transition-state theory on HSE06-D3(BJ)//r2SCAN+rVV10 (no better than guessing on published processes) run on bare Si(100), with buckled dimers (p(2×2)) versus methylated amorphous SiO2 (a model of SiOCH), with 2.8 Si-CH3 and 1.4 OH per nm², initial uptake of methylsilane with no inhibitor, under 10 Pa of precursor (remark: r2SCAN+rVV10 missed its lab check on sticking probabilities; first steps on ideal surfaces, not a film's selectivity; one patch of a glass that a learned potential made; the slab may have a lower form; this approach missed its lab check on selectivity; uptake on bare Si may be too low) finished: log10 R_uptake(bare Si) − log10 R_uptake(SiOCH) at 400 °C = 11.5, log10 R_uptake(bare Si) − log10 R_uptake(SiOCH) at 500 °C = 9.9